## VTi2NbO8 in Cmm2
PET-OMat-S (machine-learned potential) results
remark: without LO-TO splitting
top zone-centre optical mode: 773 cm⁻¹

## Mg3Zn3Se5Te in P3m1
PET-OMat-S+D3(BJ) (machine-learned potential) results
remark: without LO-TO splitting
top zone-centre optical mode: 326 cm⁻¹

## K2TlBr3 in Immm
vdW-DF2 results
remark: without LO-TO splitting
top zone-centre optical mode: 126 cm⁻¹

## ZrFeNi6 in P4/mmm
EAM (force field) results
remark: without LO-TO splitting
top zone-centre optical mode: 333 cm⁻¹

## ordered CuTe0.5S0.5 in Cmc21
MACE-MPA-0 (machine-learned potential) results
remark: without LO-TO splitting
top zone-centre optical mode: 281 cm⁻¹

## fluorite-type NiSi2, (001) plane strained biaxially by +1.5%, remaining dimensions unchanged
SevenNet-l3i5 (machine-learned potential) results
remark: without LO-TO splitting
top zone-centre optical mode: 267 cm⁻¹

## InAlS3 in P63/mmc
PET-MAD-S 1.6 (machine-learned potential) results
remark: without LO-TO splitting
top zone-centre optical mode: 455 cm⁻¹

## Li4UO5 in I4/m, biaxial ε∥ = +2.25%, (001) plane
GGA-PBEsol results
remark: without LO-TO splitting
top zone-centre optical mode: 690 cm⁻¹

## FeNiAs in P-62m
SevenNet-0 (machine-learned potential) results
remark: without LO-TO splitting
top zone-centre optical mode: 287 cm⁻¹

## Rb2Li2SeTe in P4mm
SevenNet-0 (machine-learned potential) results
remark: without LO-TO splitting
top zone-centre optical mode: 281 cm⁻¹

## ordered YTe0.5S0.5 in R3m
HSE06 results
remark: without LO-TO splitting
top zone-centre optical mode: 306 cm⁻¹

## CaCuZnGe2 in I-4m2
HSE06 results
remark: without LO-TO splitting
top zone-centre optical mode: 258 cm⁻¹

## Ba2Pt6Si in C2/m
GGA-PBEsol results
remark: without LO-TO splitting
top zone-centre optical mode: 330 cm⁻¹

## CClF3 in Cmc21, at 4 GPa
r²SCAN+D3(BJ) results
remark: without LO-TO splitting
top zone-centre optical mode: 1171 cm⁻¹

## MgCu2SiS2Se2 in C2
PET-MAD-S 1.6 (machine-learned potential) results
remark: without LO-TO splitting
top zone-centre optical mode: 467 cm⁻¹

## K2TlAs in Amm2
GGA-PBEsol results
remark: without LO-TO splitting
top zone-centre optical mode: 159 cm⁻¹